Simulation summary

Calculations on interstitial molecular N2 in amorphous In-Ga-Zn-O with In:Ga:Zn of 4:1:1 (charge 0, as an N2 molecule, with N bonded to In at 2.41 Å, and N bonded to no metal) with DFT (r2SCAN) (remark: a learned potential made the glass) yield a d(N–N) of 1.094 Å, a highest harmonic LVM wavenumber of the defect in a rigid host of 2384 cm⁻¹ and an avg. Bader charge per atom of that N of -0.05 e.
With DFT (r2SCAN), we obtain for a molecule of N2 occupying an interstice of the amorphous InGaZnO4 network (net charge 0, intact N2 molecule, not metal-bound at either N) (remark: a learned potential made the glass) a d(N–N) of 1.093 Å, a highest harmonic LVM wavenumber of the defect in a rigid host of 2396 cm⁻¹ and an avg. Bader charge per atom of that N of -0.04 e.
Calculations on molecular N2 at an interstitial site in a-In-Ga-O (In:Ga atomic ratio 1:1) (net charge 0, intact N2 molecule, not metal-bound at either N) with DFT (r2SCAN) (remark: a learned potential made the glass) yield a d(N–N) of 1.095 Å, a highest harmonic LVM wavenumber of the defect in a rigid host of 2369 cm⁻¹ and an avg. Bader charge per atom of that N of -0.06 e.
With DFT (r2SCAN), we obtain for interstitial molecular N2 in amorphous In-Ga-Zn-O with In:Ga:Zn of 1:2:1 (charge 0, as an N2 molecule, with N bonded to In at 2.53 Å, and N bonded to In at 2.50 Å) (remark: a learned potential made the glass) a d(N–N) of 1.092 Å, a highest harmonic LVM wavenumber of the defect in a rigid host of 2404 cm⁻¹ and an avg. Bader charge per atom of that N of -0.03 e.
Calculations on an interstitial N2 molecule in amorphous Ga-Zn oxide (Ga:Zn = 1:1) (charge 0, as an N2 molecule, with N bonded to no metal, and N bonded to no metal) with DFT (r2SCAN) (remark: a learned potential made the glass) yield a d(N–N) of 1.094 Å, a highest harmonic LVM wavenumber of the defect in a rigid host of 2393 cm⁻¹ and an avg. Bader charge per atom of that N of -0.03 e.
Calculations on an interstitial N2 molecule in amorphous In-Ga oxide (In:Ga = 1:2) (charge 0, as an N2 molecule, with N bonded to no metal, and N bonded to no metal) with DFT (r2SCAN) (remark: a learned potential made the glass) yield a d(N–N) of 1.102 Å, a highest harmonic LVM wavenumber of the defect in a rigid host of 2294 cm⁻¹ and an avg. Bader charge per atom of that N of -0.09 e.
With DFT (r2SCAN), we obtain for interstitial molecular N2 in amorphous In-Ga-Zn-O with In:Ga:Zn of 2:3:1 (net charge 0, intact N2 molecule, not metal-bound at either N) (remark: a learned potential made the glass) a d(N–N) of 1.093 Å, a highest harmonic LVM wavenumber of the defect in a rigid host of 2397 cm⁻¹ and an avg. Bader charge per atom of that N of -0.04 e.
Calculations on interstitial molecular N2 in amorphous In-Ga-Zn-O with In:Ga:Zn of 1:4:1 (charge 0, as an N2 molecule, with N bonded to no metal, and N bonded to In at 2.48 Å) with DFT (r2SCAN) (remark: a learned potential made the glass) yield a d(N–N) of 1.094 Å, a highest harmonic LVM wavenumber of the defect in a rigid host of 2379 cm⁻¹ and an avg. Bader charge per atom of that N of -0.06 e.
Calculations on molecular N2 at an interstitial site in a-In-Zn-O (In:Zn atomic ratio 1:5) (charge 0, as an N2 molecule, with N bonded to Zn at 2.33 Å, Zn at 2.47 Å, and N bonded to Zn at 2.40 Å, Zn at 2.45 Å) with DFT (r2SCAN) (remark: a learned potential made the glass) yield a d(N–N) of 1.102 Å, a highest harmonic LVM wavenumber of the defect in a rigid host of 2273 cm⁻¹ and an avg. Bader charge per atom of that N of -0.11 e.
Calculations on interstitial molecular N2 in amorphous In-Ga-Zn-O with In:Ga:Zn of 2:1:1 (net charge 0, intact N2 molecule, not metal-bound at either N) with DFT (r2SCAN) (remark: a learned potential made the glass) yield a d(N–N) of 1.097 Å, a highest harmonic LVM wavenumber of the defect in a rigid host of 2351 cm⁻¹ and an avg. Bader charge per atom of that N of -0.04 e.
With DFT (r2SCAN), we obtain for an interstitial N2 molecule in amorphous In2O3 (charge 0, as an N2 molecule, with N bonded to no metal, and N bonded to no metal) (remark: a learned potential made the glass) a d(N–N) of 1.098 Å, a highest harmonic LVM wavenumber of the defect in a rigid host of 2343 cm⁻¹ and an avg. Bader charge per atom of that N of -0.06 e.
With DFT (r2SCAN), we obtain for interstitial molecular N2 in amorphous In-Ga-Zn-O with In:Ga:Zn of 2:1:3 (charge 0, as an N2 molecule, with N bonded to Zn at 2.48 Å, and N bonded to Zn at 2.41 Å) (remark: a learned potential made the glass) a d(N–N) of 1.100 Å, a highest harmonic LVM wavenumber of the defect in a rigid host of 2313 cm⁻¹ and an avg. Bader charge per atom of that N of -0.07 e.
With DFT (r2SCAN), we obtain for interstitial molecular N2 in amorphous In-Ga-Zn-O with In:Ga:Zn of 3:1:1 (net charge 0, intact N2 molecule, not metal-bound at either N) (remark: a learned potential made the glass) a d(N–N) of 1.094 Å, a highest harmonic LVM wavenumber of the defect in a rigid host of 2388 cm⁻¹ and an avg. Bader charge per atom of that N of -0.04 e.